Computed values

When the protolytic elimination of HCl from TaH2Cl3 + H2 to form TaH3Cl2 in the gas phase is calculated with PBE0-D3(BJ)//ωB97X-D3(BJ) (remark: the same calculation in ωB97M-V missed its lab check on activation energies; the saddle lies below the separated products), the activation enthalpy at 298 K relative to the separated reactants on the singlet surface is 125.5 kJ/mol.
When the etch step (*O)SiF3 + Cl(g) → *O• + SiClF3(g) (Cl• breaking the last Si-O back bond, from the Si side; once the site has reacted with 2 HF) on crystalline SiO2 in the α-cristobalite form, (101) face, with 4.9 F atoms/nm² (1.63 nm² surface cell) is calculated with transition-state theory on HSE06-D3(BJ)//r2SCAN+rVV10 with a ωB97M-V cluster correction (remark: r2SCAN+rVV10 missed its lab check on barriers; semilocal DFT tends to lower or remove radicals' barriers), the common logarithm of the elementary-step rate constant in s⁻¹ at 25 °C, referenced to the adsorbed state is -16.5 and the common logarithm of the elementary-step rate constant in s⁻¹ at 250 °C, referenced to the adsorbed state is -3.9.
When the cleavage of the Al–N bond by H2SO4 in water for the Al(OH)2(H2O)-NHAl(OH)2(H2O) cluster model of AlN (via initial addition of the incoming ligand to the metal, 1 M etchant as a preformed complex, 3 added explicit waters) is calculated with ωB97M-V/C-PCM//B3LYP-D4 (remark: this method missed its lab check; includes the metal's uptake of water; the metal may hold too few waters; forms with a further bridge, which can be much lower, were left out), the ΔG of the reactant complex vs. separated reactants (25 °C) is -92.4 kJ/mol, the Gibbs energy of activation Δ‡G for TS1 measured from the isolated reactants (formation of the Al-O bond, 25 °C) is -45.6 kJ/mol, the Gibbs free energy ΔG at 25 °C of the second transition state, in which the Al–N bond breaks and H is transferred, referenced to infinitely separated reactants is -36.8 kJ/mol and the Gibbs free energy change from the separated reactants to the product complex at 25 °C is -149.3 kJ/mol.
When a Zn atom (bonded to 4 O; 3.71 Å from the defect) at an O vacancy (charge +2; the missing O was bonded to 1 In and 3 Zn; nearest metals Zn at 2.2 Å, In at 2.3 Å, Zn at 2.3 Å, Zn at 2.9 Å and Zn at 3.7 Å) in amorphous InGaZnO_x (In/Ga/Zn molar ratio 5/1/6) is calculated with r²SCAN (remark: not checked against measurements; a learned potential made the glass; includes a lasting rearrangement of the glass; without the cell's charged background, about 0.2 eV higher per unit of positive charge; with the core hole its sign may differ), the initial-state Zn 1s binding energy relative to the average for zinc in the defect-free film is 0.07 eV and the Zn 1s binding energy shift in the initial-state approximation, relative to the same atom without the defect is 0.12 eV.
We ran LAK on r2SCAN geometries on an O atom (bonded to 2 In and 1 Ga at 1.82 to 2.17 Å) (the lower in coupling of 2 such) in non-crystalline In-Ga oxide of metal composition In:Ga = 3:1 (defect-free quenched configuration #6) (remark: such values missed their lab check; a learned potential made the glass) and found that its electric quadrupole coupling constant C_Q of the O-17 nucleus is 4.13 MHz.
We ran TASK on r2SCAN geometries on heavily silicon-doped AlAs (F-43m, 1.4×10²¹ dopant atoms/cm³ on 6.25% of the aluminum sites) (non-SOC calculation, ordered array of neutral impurities, host at its undoped r2SCAN lattice constants) (remark: not checked against measurements) and found that its free-electron-to-donor ratio n/ND is 1.
When an S atom (bonded to 4 F) of intact adsorbed SF4 on a-HfO2 (6.7 OH/nm²) (0.84 nm⁻² coverage) is calculated with r2SCAN ΔSCF on r2SCAN+rVV10 geometries (remark: not checked against measurements; one small patch, and a learned potential made the glass), the S 2p3/2 initial-state shift vs. S bound to 4 F in SF4(g) is -0.01 eV.
When the reaction SiH2Cl2(g) → SiH2Cl* + Cl* (dissociative adsorption) at two neighbouring rebonded atoms at a step's foot (bare Si and bare Si) on H-covered Si(001)-(2×1) with rebonded SB step edges, apart from the reacting sites (4.73 nm² surface cell) is calculated with transition-state theory on HSE06-D3(BJ)//r2SCAN+rVV10 (remark: r2SCAN+rVV10 missed its lab check on barriers; a lower path may exist), the log k (base 10, s⁻¹) referenced to the adsorbed state, T = 800 °C is 11.3 and the log k (base 10, s⁻¹) referenced to the adsorbed state, T = 1000 °C is 11.4.
We ran DD-r2SCAN on a complex of a Mg substitutional on Si and a B substitutional on C in 4H-SiC (minimum-energy configuration at every charge state) (remark: not checked against measurements) and found that its charge-state -1 relaxation volume, Fermi level pinned to the valence band edge is 11.5 Å^3, its defect relaxation volume in charge state -1 at EF = E_CBM is 11.1 Å^3, its change in formation energy per unit tensile biaxial strain in the (001) plane for charge state -1 with the Fermi level at the valence band maximum is -226 meV/%, its strain sensitivity of the defect formation energy under [100] uniaxial tensile stress, signed minimum over orientations (q = -1, Fermi level at VBM) is -166 meV/% and its max. dE_f/dε over orientations (uniaxial stress ∥ [100], tensile ε > 0, q = -1, EF = E_VBM) is -52 meV/%.
When the reaction HfH(cyclo[CCHCHCHCH])Cp(NH)Cl* → HfH(cyclo[CCHCHCHCH])Cp(NH)* + Cl* on Hf/N-terminated HfN(100) is calculated with rev-vdW-DF2 (remark: this method missed its lab check), the activation energy from the adsorbed reactant is 0.16 eV.
We ran r²SCAN on an O atom (bonded to 1 In and 2 Zn; to 2 In and 2 Zn without the defect; 2.81 Å from the defect) at an O vacancy holding two H (charge +2; as one H on metal and a hydroxyl; the missing O was bonded to 2 In and 2 Zn; nearest metals In at 1.9 Å, Zn at 2.1 Å, Zn at 2.2 Å, Ga at 3.1 Å and In at 3.2 Å) in amorphous InGaZnO_x (In/Ga/Zn molar ratio 1/1/4) (remark: such values missed their lab check; a learned potential made the glass) and found that its electric quadrupole coupling constant C_Q of the O-17 nucleus is 3.79 MHz and its electric field gradient asymmetry parameter is 0.79.
When the overall reaction WCl6(g) + B2H6(g) = W(s) + 2BCl3(g) + 3H2(g) is calculated with CCSD(T) with measured sublimation enthalpies, the ΔH_rxn(298 K) is -3.02 eV.
We ran r2SCAN+rVV10//rev-vdW-DF2 on the reaction Ru(PhEt)(chd)(g) + O3(g) → Ru(s) + PhEt(g) + C6H6(g) + O2(g) + H2O(g) (PhEt: ethylbenzene, chd: 1,3-cyclohexadiene) (remark: this method missed its lab check, putting depositions too far uphill) and found that its reaction energy without zero-point or thermal corrections is -5.12 eV, its reaction free energy at 200 °C with each gas at 1 bar is -6.71 eV, its reaction free energy at 300 °C with each gas at 1 bar is -7.03 eV and its reaction free energy at 400 °C with each gas at 1 bar is -7.35 eV.
We ran LAK with a full core hole on r2SCAN geometries on an O atom (neighbours Ga at 1.87 Å (which has 4 O), In at 2.08 Å (5 O), In at 2.11 Å (5 O)) in non-crystalline In-Ga oxide of metal composition In:Ga = 1:2 (no defects, quench #8, broadening = 1 eV, energy calibrated to expt. ZnO peak) (remark: such values missed their lab check; a learned potential made the glass) and found that its rising-edge energy at 0.25 Mb in the O K-edge absorption spectrum is 531.96 eV, its intensity-weighted mean energy of the O K-edge absorption (528–548 eV) is 538.36 eV, its O K-edge XAS peak position (1st of 5 peaks) is 533.3 eV, its energy position of oxygen K-edge XANES peak 2 of 5 is 534.5 eV, its energy of the 3rd of 5 peaks in the O K-edge XAS spectrum is 537.7 eV and its photon energy of the 4th of 5 absorption maxima at the oxygen K edge is 539.5 eV.
We ran r²SCAN on an O atom (bonded to 3 In and 1 Ga; 2.49 Å from the defect) at an O vacancy holding one H (charge -1; as H on metal; the missing O was bonded to 2 In, 1 Ga and 1 Zn; nearest metals Ga at 1.6 Å, In at 2.1 Å, In at 2.2 Å, Zn at 2.9 Å and Zn at 3.0 Å) in amorphous InGaZnO_x (In/Ga/Zn molar ratio 3/2/1) (remark: such values missed their lab check; a learned potential made the glass; it may ionize in a larger cell; metals trap two of the electrons, and in HSE06 such forms are almost never as stable as charge +1) and found that its electric quadrupole coupling constant C_Q of the O-17 nucleus is -2.12 MHz and its electric field gradient asymmetry parameter is 0.81.
We ran DD-r2SCAN on Ni on Hf's site in HfSiO4 (I41/amd) (net spin 2 μB at charge -2 and 1 μB at charge -3) and found that its trap level Et − Ev (2−/3−) is 7.87 eV and its trap depth Ec − Et (2−/3−) is 0.72 eV.